Simulation summary

[DD-PBE0 on HSE06 geometries] silicon, Ga_Si–Ga_Si center, charge -1, spin 1/2, about D3d symmetry, nucleus: Si with 4 Si at 2.34 to 2.36 Å, 3.88 Å from the atom with the most spin, mean of 12 alike: spin density integrated over the atom's Voronoi cell = 0.001 electrons